Calculated properties

[DFT-HSE06] zinc-blende aluminum phosphide, +1.6% (001) biaxial strain, out-of-plane dimension fixed: computed lowest direct band-gap energy E_dir = 3.657 eV; vs measured: unstrained AlP (cubic, F-43m): smallest direct gap = 3.6 eV (4.2 K, at Γ point)
[DFT-r2SCAN] ordered Sc0.5Al0.5N (space group R-3m, no. 166), (10-10) in-plane biaxial strain of +2.4%: computed lowest direct band-gap energy E_dir = 1.822 eV
[HSEsol] ordered In0.5Ga0.5Se (space group P-3m1, no. 164), (0001) in-plane biaxial strain of -2.4%: computed lowest direct band-gap energy E_dir = 1.645 eV
[HSE06@PBE] Al2GaN4Y (space group P-42m, no. 111), uniaxially strained by -0.5% along [001]: computed lowest direct band-gap energy E_dir = 3.803 eV
[GW (G₀W₀@PBE)] T2-Al2C2Mg, (0001) in-plane biaxial strain of -1.2%: computed lowest direct band-gap energy E_dir = 3.799 eV
[rSCAN] LiO2Sb (space group P4mm, no. 99): computed lowest direct band-gap energy E_dir = 1.978 eV
[PBE+D3(BJ)] CuAlAsBr (space group I212121), -1.6% biaxial strain in the (001) plane: computed lowest direct band-gap energy E_dir = 1.140 eV
[DFT (LDA)] ordered Mg0.75Cd0.25O (space group Cm, no. 8), under an applied pressure of 6 GPa: computed lowest direct band-gap energy E_dir = 1.473 eV
[DFT (LDA)] zinc-blende cadmium telluride (space group F-43m, no. 216): computed lowest direct band-gap energy E_dir = 0.479 eV; vs measured: band gap = 1.47 eV (direct)
[HSE06@PBE] AlBiO6Sr2 (space group Fm-3m, no. 225): computed lowest direct band-gap energy E_dir = 1.937 eV
[DFT-PBEsol] carbon dioxide (CO2) (space group P3221, no. 154), under an applied pressure of 9 GPa: computed lowest direct band-gap energy E_dir = 6.486 eV
[DFT-HSE06] ordered Hf0.5Zr0.5Se2, two-dimensional crystal (remark: doubtful: the step to a band edge, which was taken from another method's bands, may not hold here): computed lowest direct band-gap energy E_dir = 1.083 eV